[PBEsol ΔSCF on r2SCAN+rVV10 geometries] fluorinated monoclinic HfO2(-111) with a surface F density of 18.3 × 10¹⁴ cm⁻², surface Hf atom (bonded to 4 F and 4 O; 2.2 Å below the adsorbate-free surface's top heavy atom) beside intact adsorbed Mo(CO)6, θ = 0.76 nm⁻² (remark: its lab check passed, but had no case like this; the surface is metastable, as it has a lower form; its calibration, in a metal, may not carry over; a bond of the surface opens; less sure, as electrons probably drifted into a level that the hole pulls down; less sure for a transition metal in a compound): BE(Hf 4f7/2) relative to E_vac of the surface prior to adsorption (single-line experimental calibration) = 24.24 eV